Simulation summary

* MoF6 adsorbed on Co(0001), with a full layer of H in fcc hollows, coverage 1.19 per nm², intact: r²SCAN+rVV10 Q_Bader(adsorbate), net -0.42 e, ΔWF on adsorption 1.42 eV, adsorbate magnetic moment, Hirshfeld spin analysis, magnitude 0.38 Bohr magnetons
* aqueous cleavage of the Ti-N bond of Ti(NH2)3-NHTi(NH2)3 (a cluster model of a nitrogen-rich nitride of Ti) by H2O2 (keeping its O-O bond), plus 3 explicit H2O, etchant conc. 1 M, route beginning with attachment of the incoming group to the metal: B3LYP-D4/C-PCM (remark: this method missed its lab check; another path, with a much lower barrier, may be taken instead; the metal has fewer neighbors than in many solids, so may react far more easily than its film; the metal may hold too few waters; ωB97M-V's barriers on metals are below measured ones; forms with a further bridge, which can be much lower, were left out) free energy difference at 25 °C between the two points that fix the ωB97M-V barrier (upper minus lower) 48.8 kJ/mol
* low-density a-InGaZnO4 (ρ = 5.53 g/cm³), Zn atom (bonded to 4 O; 3.95 Å from the defect) at an O vacancy (charge +2; the missing O was bonded to 1 Ga and 3 Zn; nearest metals Ga at 2.3 Å, Zn at 2.6 Å, Zn at 3.1 Å, Zn at 3.5 Å and Ga at 3.6 Å): LAK on r²SCAN geometries (remark: such values missed their lab check; a learned potential made the glass) ⁶⁷Zn NQCC (C_Q) 23.1 MHz
* amorphous Ga-Zn-O with Ga:Zn = 1:2, Zn atom (bonded to 4 O; 2.74 Å from the defect) at an O vacancy holding one H (charge +1; as H on metal; the missing O was bonded to 2 Ga and 2 Zn; nearest metals Ga at 1.7 Å, Zn at 2.5 Å, Zn at 2.7 Å, Zn at 3.4 Å and Ga at 3.6 Å): LAK on r²SCAN geometries (remark: such values missed their lab check; a learned potential made the glass; includes a lasting rearrangement of the glass) ⁶⁷Zn NQCC (C_Q) 32.4 MHz
* amorphous In-Zn-O with In:Zn = 1:5, nearest metal to an H on metal at an O vacancy holding one H (charge +1): LAK ΔSCF on r²SCAN geometries (remark: not checked against measurements; a learned potential made the glass; some sites include a lasting rearrangement of the glass) 1σ of the Zn 2p CLS (N = 5 sites with Zn as that atom) 0.19 eV
* vitreous Si3N4, reaction Si-N + NH3 → Si-NH2 + H-N of one molecule with one Si-N bond, single representative site, originally r(Si–N) = 1.74 Å, 4 N on the target Si, 3 Si on the leaving N, angles to the bond 118°/124°, molecule alongside prior to reaction: r²SCAN+rVV10 (remark: a learned potential made the glass; other bonds change too) net Bader charge of the silicon atom under attack 3.08 e, Bader effective charge of the departing N atom -2.31 e, Bader charge of the nitrogen from the molecule -1.50 e, Bader charge of the transferred hydrogen 0.51 e
* gaseous LaH3⁺, doublet, rearranged, cation of: lanthanum trihydride: ωB97X-D3(BJ) E_ZPE 0.484 eV
* amorphous-phase In2O3, O atom (neighbours In at 2.12 Å (which has 6 O), In at 2.12 Å (6 O), In at 2.13 Å (6 O)), melt-quench model no. 4, without defects, 1 eV smearing, energy calibration from the experimental ZnO peak position: r²SCAN with a full core hole (remark: not checked against measurements; a learned potential made the glass) O K-edge absorption cross section at the 1st of 3 peaks 1.12 Mb, σ_peak (O K-edge, 2nd of 3 peaks) 0.71 Mb, photoabsorption cross-section σ at the 3rd of 3 O K-edge peaks 0.69 Mb
* layered hexagonal phase of GaN with a boron cation fraction of 16.7%, constrained to stay flat, in-plane lattice fixed to that of wurtzite (0001) at +3% biaxial strain, one Ga40B8N48 special quasirandom structure: r²SCAN+rVV10 volume per cation 21.78 Å^3, c/a ratio 1.591, mean in-plane stress (tensile positive) 3.9 GPa
* Al0.67Sc0.33N:As (wurtzite, 4.17% of anion sites substituted), unstressed, disorder represented by a single Al32Sc16N46As2 quasirandom cell: LDA (remark: the same calculation in r2SCAN+rVV10 missed its lab check) kt² 15.4 %
* diamond cubic silicon (Fd-3m), Ti_i diffusion, path: the lowest for long-range travel, charge 0: PBEsol (remark: an unconfirmed saddle) diffusion energy barrier 1.98 eV
* O-vacancy defect in an a-Ga-Zn-O film composition of Ga:Zn = 1:1 (atomic), simulation cell of 162 atoms, sample ID 5, Fermi level at the conduction band bottom, energies vs. ½O2: HSE06 (relaxed in HSE06) (remark: a learned potential made the glass; not checked against measurements; corrected for the glass's own relaxation) E_f at the most stable site (q = +2) 3.38 eV, E_f at the most stable site (q = 0) 2.94 eV
* amorphous In-Ga-O with In:Ga = 3:1, O atom (bonded to 4 In; 2.99 Å from the defect) at an O vacancy holding two H (charge +2; as one H on metal and a hydroxyl; the missing O was bonded to 2 In and 2 Ga; nearest metals Ga at 2.0 Å, In at 2.2 Å, Ga at 2.2 Å, In at 2.7 Å and Ga at 3.4 Å): r2SCAN (remark: not checked against measurements; a learned potential made the glass; without the cell's charged background, about 0.2 eV higher per unit of positive charge; with the core hole its sign may differ) initial-state ΔBE(O 1s) vs. the O mean in the defect-free film 0.18 eV, defect-induced initial-state shift in the O 1s binding energy of the same atom 0.07 eV
* charge-compensated Bi-doped tetragonal Hf0.5Zr0.5O2 (P42/nmc) with Bi on 12.5% of cation sites and vacancies on 3.12% of O sites, unstressed, disorder represented by a single Hf14Zr14Bi4O62 quasirandom cell: PBEsol (remark: not checked against measurements; the tetragonal cell is distorted, and is tetragonal only on average) mean high-frequency relative permittivity 5.61
* brookite TiO2(100) (Pbca, free-standing slab, 6 cation layers), indexing cell 9.2 Å × 5.4 Å × 5.1 Å, H2O uptake of 3 per 28 Å² per side: one-shot HSE06 on r²SCAN+rVV10 orbitals and geometries (remark: not checked against measurements; some molecules are loosely bound and turn easily; sensitive to the arrangement of H; one-shot gaps come out too wide in this compound; the k-mesh can miss a band edge) E_ea relative to the bulk conduction-band edge (mean of both sides) 3.30 eV
* Al3Y (P63/mmc), Y on Al's site paired with interstitial Al, lowest such form found: r²SCAN + dilute-defect thermodynamics with r²SCAN vibrations (remark: not checked against measurements) log10 of the equilibrium defect concentration per lattice site at 400 °C in the stoichiometric crystal -37.0, log10 of the equilibrium defect site fraction (per lattice site) at 400 °C, 0.2 at.% Al excess -43.8, log10 of the equilibrium defect site fraction (per lattice site) at 400 °C, 0.2 at.% Y excess -24.2